Calculated properties

the gas-phase Cp protonolysis CpRh(CH2=CHCH=CH2) + HBr → Rh(CH<sub>2</sub>CHCHCH<sub>2</sub>)Br + CpH was studied in transition-state theory with Eckart tunneling on PW6B95-D3(BJ)//ωB97X-D3(BJ) (remark: the same calculation in ωB97M-V missed its lab check on rates), where its log10 of the rate constant in cm³ molecule⁻¹ s⁻¹ (100 °C, high-pressure limit) equals -24.7, its log10 of the rate constant in cm³ molecule⁻¹ s⁻¹ (200 °C, high-pressure limit) equals -22.4, its log10 of the rate constant in cm³ molecule⁻¹ s⁻¹ (300 °C, high-pressure limit) equals -20.9 and its log10 of the rate constant in cm³ molecule⁻¹ s⁻¹ (400 °C, high-pressure limit) equals -19.8.
Vacancy-mediated migration of Bi in tungsten disilicide (WSi<sub>2</sub>) [No. 139] (replacing silicon, with a silicon-site vacancy as its partner) was studied in PBEsol on r²SCAN geometries (remark: not checked against measurements; may not be converged with the cell's size), where its solute-vacancy binding energy (positive if they attract) equals 1.23 eV.
Within LAK on r²SCAN geometries, an O atom (bonded to 3 In; 3.46 Å from the defect) at an O vacancy (charge 0; the missing O was bonded to 3 In and 1 Zn; nearest metals In at 1.8 Å, In at 2.0 Å, Zn at 2.5 Å, In at 2.7 Å and In at 3.5 Å) in amorphous indium zinc oxide with an atomic In:Zn ratio of 1:3 (remark: such values missed their lab check; a learned potential made the glass; it may ionize in a larger cell) is found to have a quadrupole coupling C_Q of ¹⁷O of 4.28 MHz.
oxygen occupying an arsenic lattice site near the interface of Al<sub>2</sub>O<sub>3</sub> on As-terminated In<sub>0.5</sub>Ga<sub>0.5</sub>As(001) (IF 1, upper As-terminated (001) In<sub>0.5</sub>Ga<sub>0.5</sub>As face against Al<sub>2</sub>O<sub>3</sub>, depth 7.3 Å in In<sub>0.5</sub>Ga<sub>0.5</sub>As, NN: 2 Ga, 2 In) was studied in TASK (remark: one site in one model; the same calculation in HSE06 missed its lab check), where its effective correlation energy U (charge 0) equals -0.65 eV.
the gas-phase silylation Sc(Me-amd)3 + SiH4 → Sc(Me-amd)2(SiH3) + HMe-amd (HMe-amd: N,N'-dimethylacetamidine, Me-amd: N,N'-dimethylacetamidinate) was studied in ωB97M-V//ωB97X-D3(BJ), where its Eckart tunneling factor at the highest transition state (100 °C) equals 1, its Eckart tunneling factor at the highest transition state (200 °C) equals 1, its Eckart tunneling factor at the highest transition state (300 °C) equals 1 and its Eckart tunneling factor at the highest transition state (400 °C) equals 1.
Pca2₁ Hf<sub>0.5</sub>Zr<sub>0.5</sub>O<sub>2</sub> with Mg on 6.25% and W on 6.25% of the cation sites (0 GPa, Hf<sub>14</sub>Zr<sub>14</sub>Mg<sub>2</sub>W<sub>2</sub>O<sub>64</sub> quasirandom supercell, single configuration, single domain, 1-axis on the long axis, 3-axis on the polarization vector as defined from cubic fluorite) was studied in LDA (remark: not checked against measurements), where its piezoelectric constant e33 equals -1.63 C/m², its piezoelectric constant e31 equals -1.58 C/m², its piezoelectric constant e32 equals -1.47 C/m², its piezoelectric constant e15 equals -0.23 C/m² and its piezoelectric constant e24 equals 0.74 C/m².
Within r²SCAN + defect scattering theory, a Zr vacancy paired with a N interstitial defect in zirconium monosilicide (ZrSi) [No. 63] (remark: not checked against measurements) is found to have a residual resistivity in the dilute limit (averaged over directions) of 76.0 μΩ cm per at.%, a residual resistivity in the dilute limit (along a) of 90.6 μΩ cm per at.%, a residual resistivity in the dilute limit (along b) of 82.3 μΩ cm per at.% and a residual resistivity in the dilute limit (along c) of 55.1 μΩ cm per at.%.
Within r²SCAN ΔSCF on r²SCAN+rVV10 geometries, a C atom (bonded to H, O and 2 C) of intact adsorbed AlMe2(OiPr) on clean monoclinic ZrO<sub>2</sub>(-111) surface (adsorbed at a surface density of 0.75 × 10¹⁴ per cm²) (remark: not checked against measurements) is found to have a core-level C 1s binding-energy shift (relative to C bonded to H, O and 2 C in gaseous AlMe2(OiPr)) of -0.33 eV, an initial-state part of the C 1s shift (relative to C bonded to H, O and 2 C in gaseous AlMe2(OiPr)) of 0.89 eV and a final-state (screening) part of the C 1s shift (relative to C bonded to H, O and 2 C in gaseous AlMe2(OiPr)) of -1.22 eV.
Within r2SCAN, Ag on the Ge site in rutile germanium dioxide [No. 136] (in the q = +1 charge state) (remark: such values missed their lab check) is found to have an initial-state O 1s binding-energy shift from the perfect crystal (mean over 6 atoms 2.0 Å from the defect's centre) of 0.98 eV, an initial-state Ge 2p binding-energy shift from the perfect crystal (mean over 2 atoms 2.9 Å from the defect's centre) of 0.25 eV, an initial-state O 1s binding-energy shift from the perfect crystal (mean over 4 atoms 3.3 Å from the defect's centre) of 0.31 eV, an initial-state O 1s binding-energy shift from the perfect crystal (mean over 3 atoms 3.5 Å from the defect's centre) of 0.23 eV, an initial-state Ge 2p binding-energy shift from the perfect crystal (one atom 3.5 Å from the defect's centre) of 0.28 eV and an initial-state O 1s binding-energy shift from the perfect crystal (mean over 2 atoms 4.3 Å from the defect's centre) of 0.39 eV.
Within HSE06 on r²SCAN geometries, an O atom (bonded to 3 Ga and 2 Zn at 1.90 to 2.48 Å) in amorphous In-Ga-Zn-O (In:Ga:Zn = 1:4:1) (no defects, quench #4) (remark: such values missed their lab check; a learned potential made the glass) is found to have a quadrupole coupling C_Q of ¹⁷O of 3.10 MHz.
Within HSE06 ΔSCF on r²SCAN geometries, Zr on the Hf site paired with Ta on the Hf site in m-hafnium oxide (charge +1, atom: O with 1 Ta at 2.05 Å, 2 Hf at 2.19 to 2.29 Å and 1 Zr at 2.33 Å, 2.1 Å from the defect) (remark: such values missed their lab check) is found to have a core-level O 1s binding-energy shift (relative to the same site in the perfect crystal) of 0.41 eV and a core-level O 1s binding-energy shift (relative to the mean over O's sites in the perfect crystal) of 0.67 eV.
A C atom (bonded to O and Mo, and to O of the surface) of intact adsorbed Mo(CO)6 on adsorbate-free hexagonal La<sub>2</sub>O<sub>3</sub>(0001) (adsorbed at a surface density of 0.83 × 10¹⁴ per cm²) was studied in r²SCAN ΔSCF on r²SCAN+rVV10 geometries (remark: not checked against measurements; a bond of the surface opens; a little less sure, as it converged slowly), where its core-level C 1s binding-energy shift (relative to C bonded to O and Mo in gaseous hexacarbonylmolybdenum) equals -2.12 eV and its final-state (screening) part of the C 1s shift (relative to C bonded to O and Mo in gaseous hexacarbonylmolybdenum) equals -1.20 eV.